Computed values

Within PBEsol on HSE06 geometries, substitutional vanadium on the aluminum site in wurtzite aluminium nitride (space group P63mc, No. 186) (charge 0, spin 1, about C3v symmetry, nucleus: Al with 4 N at 1.88 to 1.90 Å, 3.12 Å from the atom with the most spin, mean of 3 alike) is found to have a ²⁷Al quadrupolar coupling constant of 1.89 MHz and a spin-up minus spin-down electron count in the atom's Voronoi cell of 0.010 electrons.

Within PBEsol on HSE06 geometries, a Ge_Al-La_Al pair in alpha-aluminum(III) oxide (space group R-3c, No. 167) (charge +2, spin 1/2, about C1 symmetry, nucleus: Al with 6 O at 1.78 to 2.03 Å, 1.99 Å from the atom with the most spin) is found to have a ²⁷Al quadrupolar coupling constant of -5.31 MHz and a spin-up minus spin-down electron count in the atom's Voronoi cell of -0.005 electrons.